At the r2SCAN-D4//ωB97X-D3(BJ) level, the Ta(CH₃O)I₄···CH₃OH precursor complex on the gas-phase protolysis pathway to Ta(CH₃O)₂I₃ + HI (S = 0) (remark: not checked against measurements) shows an enthalpy at 298 K relative to the separated reactants of -79.0 kJ/mol.
At the PBEsol ΔSCF on r2SCAN+rVV10 geometries level, an N atom (in C6H18N3Ti; bonded to 2 C and Ti) of reacted TiCp(NMe2)3 (split into C6H18N3Ti (on Si and Ti) and C5H5 (on Ti)) on bare C54-TiSi2(001) (coverage 0.64 per nm²) (remark: its lab check passed, but had no case like this; the thin slab distorts; the surface is metastable, as it has a lower form; other products may be lower; a charge-transfer final state, so the main line may lie higher) shows a core-level N 1s binding energy (from the Fermi level, calibrated to one measured line) of 398.04 eV.
At the LAK ΔSCF on r2SCAN geometries level, an O atom (of a hydroxyl; neighbours Ga at 1.84 Å (which has 4 O), Ga at 1.95 Å (4 O); H at 1.002 Å; 1.0 Å from the defect) at an O vacancy holding two H (charge +2; as one H on metal and a hydroxyl; the missing O was bonded to 3 Ga; nearest metals Ga at 1.8 Å, Ga at 2.1 Å, Ga at 2.1 Å, Ga at 3.1 Å and Ga at 3.6 Å) in amorphous In-Ga-O with In:Ga = 1:5 (remark: a learned potential made the glass; without the cell's charged background, about 0.2 eV higher per unit of positive charge) shows a core-level O 1s binding-energy shift (relative to its element's mean in the defect-free film) of 1.60 eV.
At the DFT-r2SCAN level, an In atom (bonded to 5 O; 2.76 Å from the defect) at interstitial H (charge -1; as a hydroxyl; nearest metals In at 2.4 Å, Ga at 2.5 Å, Ga at 2.7 Å, In at 2.8 Å and In at 2.8 Å) in amorphous In-Ga-Zn oxide (In:Ga:Zn = 1:4:1) (remark: not checked against measurements; a learned potential made the glass; metals trap two of the electrons, and in HSE06 such forms are almost never as stable as charge +1; includes a lasting rearrangement of the glass; without the cell's charged background, about 0.2 eV higher per unit of positive charge; with the core hole its sign may differ) shows an initial-state In 1s binding-energy shift (relative to its element's mean in the defect-free film) of 0.02 eV and an initial-state In 1s binding-energy shift (relative to the same atom without the defect) of -0.02 eV.
According to transition-state theory with Eckart tunneling on ωB97M-V//ωB97X-D3(BJ), the gas-phase abstraction Pt(MeCp)(CH3)3 + Br → Pt(cyclo[C(CH2)CHCHCHCH])(CH3)3 + HBr (remark: not checked against measurements) has a log10 of the reaction probability per collision (100 °C, high-pressure limit) of -6.2, a log10 of the reaction probability per collision (200 °C, high-pressure limit) of -5.5, a log10 of the reaction probability per collision (300 °C, high-pressure limit) of -5.1 and a log10 of the reaction probability per collision (400 °C, high-pressure limit) of -4.8.
At the RPBE//r2SCAN+rVV10 level, the reaction SiH3CH3(g) → SiH2CH3* + H* (dissociative adsorption; SiH2CH3 goes to the P atom and H to the Ge atom) at the two atoms of one dimer (bare Ge and bare P) on adsorbate-free Ge(001)-(2×1) (periodic surface cell, 2.56 nm²) (remark: not checked against measurements) shows an adsorption energy before reaction (negative if bound) of 0.02 eV and a reaction energy (from the separated reactants to the product) of -0.77 eV.
According to r2SCAN ΔSCF, an arsenic–arsenic defect pair (As(Te)–As(Te)) in cadmium telluride (CdTe) (charge +2, atom: As with 1 As at 2.45 Å, 2 Cd at 2.63 to 2.86 Å and 1 Te at 2.71 Å, part of the defect) (remark: such values missed their lab check) has a core-level As 3d binding-energy shift (relative to As on Te's site at charge -1) of 2.20 eV, an initial-state part of the As 3d shift (relative to As on Te's site at charge -1) of 2.24 eV and a final-state (screening) part of the As 3d shift (relative to As on Te's site at charge -1) of -0.04 eV.
According to r2SCAN+rVV10 on rev-vdW-DF2 geometries, an ordered monolayer of the phosphonic acid C10H6F17O3P (R-PO(OH)2 → RPO3H* + ½ H2, R = 1H,1H,2H,2H-perfluorodecyl) on clean ruthenium (0001) surface (molecular coverage 2.65 nm⁻², 1 per periodic cell) (remark: this kind of calculation missed its lab check; such changes were mostly too negative) has a change in work function on coating of -1.40 eV.
At the LAK on r2SCAN geometries level, an In atom (neighbours O at 2.06, 2.16 and 2.18 Å; H at 1.97 Å; nearest metal Zn at 2.80 Å; 1.59 Å from the defect) with the most spin in its sphere at an O vacancy holding one H (charge 0; as H on metal; the missing O was bonded to 2 In and 1 Zn; nearest metals In at 1.6 Å, Zn at 2.4 Å, In at 2.4 Å, Ga at 3.0 Å and In at 3.7 Å) in low-density amorphous structure of InGaZnO₄ at 4.75 grams per cubic centimetre (remark: a learned potential made the glass; it may ionize in a larger cell; this form is never the stable one in HSE06) shows a net s spin on the atom (in its PAW sphere) of 0.090 electrons, a net p spin on the atom (in its PAW sphere) of 0.067 electrons and a net d spin on the atom (in its PAW sphere) of 0.008 electrons.
At the DFT-r2SCAN level, a vacancy–magnesium defect pair (V(Ga)–Mg(Ga)) in β-gallium(III) oxide (C2/m, No. 12) (on the 4-fold O-coordinated Ga site (mean Ga–O 1.84 Å) and the 6-fold O-coordinated Ga site (mean Ga–O 2.00 Å), magnetic moment 1 μB in the +1 charge state and 2 μB in the 0 state, metastable configuration for charges +1 and 0) (remark: the same atoms are lower as another defect; may be a broken-symmetry spin state; one charge is never the lowest (negative U); the pair isn't bound at some charges; the host also self-traps holes; such energies were too low in their lab check) shows a vertical photoionization energy (hole release from charge +1) of 1.15 eV.
According to LAK on r2SCAN geometries, InP (F-43m) with Tl on 1.56% of the In sites (3.1×10²⁰ cm⁻³) (periodic array of neutral dopants, at the undoped r2SCAN+rVV10 lattice, no spin-orbit coupling) (remark: not checked against measurements) has a band velocity relative to the undoped band's (corrected for the array's band folding, conduction band, at the level that one electron per dopant would reach) of 1.02, a spectral weight kept by the unfolded band (conduction band, at the level that one electron per dopant would reach) of 98 %, a share of the band on Tl (conduction band, at the level that one electron per dopant would reach) of 10 % and a share of the band on the replaced atom before doping (conduction band, at the level that one electron per dopant would reach) of 0.9 %.
According to rev-vdW-DF2, SiF₄ adsorbed on Ru/Si-terminated CsCl-type RuSi(110) precovered with 3.1 Cl per nm² (cell cross-section 0.97 nm^2) has a longest F-Si bond length within the adsorbate of 1.58 Å.
According to HSE06 ΔSCF on r2SCAN+rVV10 geometries, an N atom (in C4H13N2Si; bonded to 2 C and Si, and to Zn of the surface) of the adsorbed product of the step SiH(NMe2)3 → SiH(NMe2)2* + NMe2* on pristine (10-10)-oriented slab of wurtzite-phase ZnO (surface coverage 0.75 nm⁻²) (remark: not checked against measurements; the product may have lower forms) has a core-level N 1s binding-energy shift (relative to N bonded to 2 C and Si in gaseous SiH(NMe2)3) of 1.34 eV.
At the DFT-PBEsol level, the band of the symmetric N-C stretch of CH3 bonded to N (the lower in wavenumber of 2 such; one mode per cell) at the reacting site after the step HfCp(NMe2)3 → Hf(C5H5)(NMe2)2* + NMe2* on p(2×2) asymmetric-dimer phase of bare Si(100) (supercell cross-section 1.2 nm²) (remark: the product may have lower forms) shows a harmonic wavenumber of 915 cm-1.
At the r2SCAN+rVV10 level, the reaction AsH2C(CH3)3(g) + CH3* → AsHC(CH3)3* + CH4(g) (exchange with a surface group; the molecule's H atom bonds to the surface group's C atom, and the rest of the molecule stays on the surface) at a surface In atom on InP (110) surface, otherwise clean (adjacent P-H group, surface supercell of 1.47 nm²) (remark: not checked against measurements) shows an adsorption energy before reaction (negative if bound) of -1.08 eV, a reaction energy (from the separated reactants to the separated products) of -1.14 eV, a reaction energy (from the separated reactants to the adsorbed products, before desorption) of -1.39 eV and a desorption energy of the gaseous product of 0.25 eV.
According to HSE06 on r2SCAN geometries, an additional rhodium atom in the amorphous CaMgSi₂O₆ matrix (total charge -1, EF halfway between the band edges, sample mean over cells with the metal at each cell's lowest-energy site) (remark: not checked against measurements; a learned potential made the glass) has a solution energy (against a free Rh atom) of -0.99 eV.
At the DD-PBE0 on HSE06 geometries level, a nitrogen–nitrogen defect pair (N(O)–N(O)) in rutile tin dioxide (P4₂/mnm, No. 136) (charge +1, spin 1/2, about C1 symmetry, nucleus: N with 1 N at 1.42 Å and 3 Sn at 2.14 to 2.23 Å, part of the defect, 1.42 Å from the atom with the most spin) (remark: this charge is never the stable one; the sign means little, as η is near 1) shows a quadrupole coupling eQVzz/h of ¹⁴N of 4.02 MHz.
At the r2SCAN+rVV10 level, a gain peak (mostly the O-H stretch of hydrogen-bonded OH bonded to Si) in the infrared difference spectrum (after less before, reacting groups only, field normal to the surface, 20 cm-1 line width) of the step O-H* + Hf(OEt)4 → O-Hf(OEt)3* + EtOH on OH-terminated α-cristobalite SiO₂(101) with 4.9 single Si-OH groups per nm² (supercell cross-section 1.6 nm²) (remark: not checked against measurements; the product may have lower forms) shows an infrared intensity gained (per cell, as that of one line of the same height) of 250 km/mol.
According to HSE06 on r2SCAN+rVV10 geometries, wurtzite AlN alloyed with B and Y at 4.17% and 4.17% of the cation sites, respectively (zero stress, one Al₄₄B₂Y₂N₄₈ SQS supercell, best unconstrained minimum-energy path found for switching 48 f.u.) has a calculated band gap (at the transition state) of 4.85 eV.
According to rev-vdW-DF2, Al(CH₃CH(CH₂)CH₃)I* ⟶ AlI* + CH₃CH(CH₂)CH₃* over the Al termination of D023-type ZrAl₃(110) has a Al-C distance in the transition state (breaking bond) of 2.47 Å, a magnitude of the transition state's imaginary frequency (rigid slab) of 38 cm-1, a net Bader charge on the adsorbate in the transition state of -0.84 e and a zero-point correction to the forward barrier of -0.02 eV.
According to PBEsol ΔSCF on r2SCAN+rVV10 geometries, a Cl atom (bonded to Hf, and to Hf of the surface; accepting an H bond from O) of intact adsorbed HfCl4 on hydroxylated monoclinic HfO2(001), with 7.6 bridging OH per nm² (coverage 0.95 per nm²) (remark: its lab check passed, but had no case like this; partly dissociated, with a bond stretched by over 18%) has a core-level Cl 2p3/2 binding energy (from the vacuum level of the adsorbate-free surface, calibrated to one measured line) of 203.90 eV.
According to rev-vdW-DF2, the reaction Rh(C2H4)2(Cp)* → Rh(cyclo[CCHCHCHCH])(C2H4)2* + H* on Rh(211) precovered with 11.2 H per nm² (cell cross-section 1.78 nm^2) (remark: this method missed its lab check on clean surfaces' barriers; an adsorbate's ring lies on the surface, and has nearly left its metal; an adsorbed state may be short-lived) has an activation barrier from the adsorbed reactant of 0.70 eV.
According to r2SCAN+rVV10, HfO₂:La,H (Pbcn, La cation fraction 6.25%, H anion fraction 3.12%) (σ = 0, single SQS configuration, Hf₃₀La₂O₆₂H₂) has a volume per cation site of 36.81 Å³.
At the r2SCAN-D4//ωB97X-D3(BJ) level, the homogeneous gas reaction in which W(CH₃)₆ and SiH₂Cl₂ swap ligands to yield W(CH₃)₅Cl and SiH₂ClCH₃ (remark: not checked against measurements) shows a reaction enthalpy at 298 K of -70.9 kJ/mol.
According to r2SCAN-D4/SMD//B3LYP-D4, the aqueous cleavage of the B-O bond of BF2-OSi(OH)3 (a cluster model of borosilicate glass) by water (helped by NH3) (3 further explicit waters, etchant at 1 mol/L, associative path) (remark: this method missed its lab check) has a Gibbs energy of the reactant complex relative to the separated reactants (25 °C) of -2.5 kJ/mol, a Gibbs energy of the first intermediate relative to the separated reactants (adduct, 25 °C) of -82.2 kJ/mol, a Gibbs energy of the second transition state relative to the separated reactants (H transfer, 25 °C) of -28.6 kJ/mol, a Gibbs energy of the second intermediate relative to the separated reactants (adduct, 25 °C) of -24.7 kJ/mol and a Gibbs energy of the product complex relative to the separated reactants (25 °C) of -75.1 kJ/mol.
At the DFT-r2SCAN level, a Zn atom (bonded to 4 O; 3.60 Å from the defect) at an O vacancy (charge +2; the missing O was bonded to 1 In and 3 Zn; nearest metals Zn at 1.9 Å, Zn at 2.3 Å, In at 2.3 Å, Zn at 2.6 Å and Zn at 2.9 Å) in amorphous In-Zn-O with In:Zn = 1:2 (remark: not checked against measurements; a learned potential made the glass; without the cell's charged background, about 0.2 eV higher per unit of positive charge; with the core hole its sign may differ) shows an initial-state Zn 1s binding-energy shift (relative to its element's mean in the defect-free film) of -0.19 eV and an initial-state Zn 1s binding-energy shift (relative to the same atom without the defect) of -0.02 eV.
At the ωB97M-V/SMD//B3LYP-D4 level, the reaction in which H₂O₂ in water oxidizes the silicon–germanium bond of the SiGe model cluster Si(GeH₃)(OH)₂-GeH₃ (reactants plus 4 explicit H2O, etchant conc. 1 M, multistep oxidative route) (remark: this method missed its lab check; ωB97M-V's barriers for Ge and SiGe are far above those from measured etch rates) shows a Gibbs energy barrier at 25 °C (largest rise from the reactants or any minimum reached first) of 84.4 kJ/mol, a log10 of the Eyring rate per bond in s⁻¹ (25 °C, 1 mol/L of etchant) of -2.0 and a log10 of the second-order Eyring rate constant per bond in L mol⁻¹ s⁻¹ (25 °C, dilute limit) of -2.0.
At the CCSD(T)//ωB97X-D3(BJ) level, the gas-phase dissociative electron attachment e⁻ + Y(OH)(OEt)2 → Y(OEt)2 + OH⁻ (remark: not checked against measurements) shows a thermochemical threshold energy at 0 K of 3.52 eV.
According to DFT-r2SCAN, a Si dangling bond (backed by two O and one Si) with Al in place of the Si near the interface of SiO2 on Si(110) (depth in a-SiO₂ = 1.4 Å, relative to interface 1) (remark: one site in one model; not checked against measurements) has a passivation reaction energy (negative if exothermic) exchanging atoms with fcc Al and Si (Fermi level at mid-gap of Si) of -1.48 eV.
According to DD-PBE0 on HSE06 geometries, a hydrogen–lanthanum defect pair (Hᵢ–La(Zr)) in zircon (ZrSiO₄) (charge +1, spin 1/2, about C1 symmetry, nucleus: Zr with 8 O at 2.06 to 2.30 Å, 2.22 Å from the atom with the most spin) (remark: this charge is never the stable one) has a quadrupole coupling eQVzz/h of ⁹¹Zr of -23.1 MHz and a net spin on the atom (in its Voronoi cell) of -0.014 electrons.
According to LAK ΔSCF on r2SCAN geometries, an Al atom (bonded to 4 O at 1.83 to 1.92 Å and 1 W at 3.22 Å; 2.0 Å from the defect's centre; 2.8 Å into the amorphous Al2O3 from the electrode's outer plane) at an O vacancy (1.4 Å outside the electrode's outer plane) in a stack of W(110)/a-Al₂O₃/W(110) MIM structure with 6.2 added oxygen atoms per nm² (remark: atoms' shifts narrowly missed their lab check; one small model of the interface; the stack has a lower, rebuilt form; the oxide's binding energies are probably too high) has a core-level Al 2p binding energy (from the Fermi level, calibrated to one measured line) of 74.54 eV.
According to ωB97M-V without VV10//ωB97X-D3(BJ), gaseous YCp2(SiH3) (name: bis(cyclopentadienyl)(silyl)yttrium) (remark: not checked against measurements) has a mean static electronic polarizability of 26.0 Å³.